Compound  Space group  Case  Functional  Remark  Result
orthorhombic Sr₃ZrSn₂O₉  Cmmm, No. 65  -  DFT (r2SCAN)  -  electron effective mass 0.33 m_e
rhombohedral CaHfO₂F₂(11-20) surface  R3m, No. 160  d_slab = 7.3 Å  DFT (LDA)  -  calculated direct band gap 4.777 eV
Hf₃TeSe₂S₃  -  2D sheet  DFT-PBE  doubtful: it includes the strain energy of another functional's geometry  E_f -1.36 eV/atom
rhombohedral SnCSi₆  R3m, No. 160  -  DFT-PBEsol  -  DOS within ~0.2 eV of EF 0.110 states/eV per atom